Calculated properties

compound; symmetry; case; method; remark; result; measured
monoclinic Bi2GaMgPd8Mn4; No. 12; -; PBEsol; without LO-TO splitting; highest zone-center phonon frequency 293 cm-1; -
orthorhombic NiPtFe3Mn; No. 25; at a pressure of 5 GPa; HSE12; -; computed band gap 0.0 eV; -
monoclinic Cu2Ag2Pt3; No. 12; -; HSE06; -; formation energy -0.1 eV/atom; -
Co2Pt4AuCu; P4mm; -1.5% biaxial strain in the (110) plane; PET-OMat-S (machine-learned potential); -; "energy relative to the unstrained cell 4.204 meV/atom; mean in-plane stress, positive in tension -3.294 GPa"; -
orthorhombic TaS3; No. 63; -; r2SCAN+D3(BJ); -; "density 6.326 g/cm³; mean distance to the nearest neighbour 2.436 Å; lattice constant a 4.877 Å; lattice constant b 17.87 Å; lattice constant c 3.339 Å; mean distance from the Ta site to its 8 nearest neighbours 2.540 Å"; TaS3 (phase not stated): density 5.959 g/cm³ (x-ray)
monoclinic TaSrH7; No. 11; at a pressure of 9 GPa; vdW-DF-C09; -; computed smallest direct gap 1.167 eV; -
Fe7Re6; R-3m; -; r2SCAN; -; "density of states within about 0.4 eV of the Fermi level 0.960 states/eV per atom; spin polarisation near the Fermi level 12.61 %; largest spin moment on one atom 2.416 μB"; -
MgNiGa5; P4/mmm; -; PBEsol; -; lowest optical phonon at the zone centre (negative if imaginary) 75.85 cm⁻¹; -
cubic In2Sc6N; No. 225; +3% (111) biaxial strain, out-of-plane dimension fixed; r2SCAN; -; "density of states within about 0.2 eV of the Fermi level 1.024 states/eV per atom; energy relative to the unstrained cell 21.00 meV/atom; mean in-plane stress, positive in tension 5.292 GPa"; -
hcp Fe; -; +2% uniaxial strain parallel to [1-100]; PBEsol+DMFT; -; computed band gap 0.0 eV; unstrained Fe (Im-3m): band gap 0 eV (a metal, no gap)
tetragonal NiCu2Ir; No. 139; -; PBEsol+DMFT; -; "largest lasting moment of a d shell in the paramagnet 0.285 μB; largest instantaneous moment of a d shell 1.030 μB; mass enhancement of the quasiparticles 1.352"; -
rhombohedral MnBiF6; No. 148; -; HSE06; -; largest spin moment on one atom 3.755 μB; -
orthorhombic Hf2PbSrO6; No. 51; Pmma-type order, 33% pairs of dissimilar atoms; HSE06; -; computed band gap 4.7 eV; -
tetragonal Sn2RhNiLa; No. 129; (001) plane strained biaxially by -4.5%; PET-OMat-S (machine-learned potential); -; "energy relative to the unstrained cell 30.12 meV/atom; mean in-plane stress, positive in tension -5.156 GPa"; -
trigonal W3TiC2N2; No. 156; lattice fixed to that of CrW3C2N2; r2SCAN; -; net magnetic moment 0.1 μB/atom; -
trigonal Ge3Sn8C; No. 156; -; GFN1-xTB (tight binding); doubtful: it relaxed to a cell whose proportions differ from the given one's by over 8%; bulk modulus 71 GPa; -
TaB12; Fm-3m; -; LDA; -; volume 7 Å³/atom; -
orthorhombic Zn6Au2CuTa3; No. 65; -; PBEsol; -; bulk modulus 157 GPa; -
rhombohedral MoTiS3Se; No. 160; -; LDA; -; density of states within about 0.2 eV of the Fermi level 0.344 states/eV per atom; -
trigonal CaBa2S3; No. 164; -; PBEsol; -; volume 28 Å³/atom; -
trigonal GeSi10C5; No. 156; at a pressure of 8 GPa; GFN1-xTB (tight binding); -; density of states within about 0.4 eV of the Fermi level 0.263 states/eV per atom; -
wurtzite-derived ZnSiN2; -; [001]–[100] shear strain: +1.5%; r2SCAN; -; mean electron effective mass 0.34 m_e; -
BaLaFeNbO6; I-4; -; WC; -; "density of states within about 0.2 eV of the Fermi level 0.347 states/eV per atom; spin polarisation near the Fermi level -100 %; largest spin moment on one atom 3.526 μB"; -
tetragonal Cr2V5Ti; No. 139; -; PBEsol; -; "density of states within about 0.2 eV of the Fermi level 1.540 states/eV per atom; Young's modulus (Hill average) 105.4 GPa; elastic constant C11 300.3 GPa; elastic constant C12 151.2 GPa; elastic constant C13 149.1 GPa; elastic constant C33 298.0 GPa"; -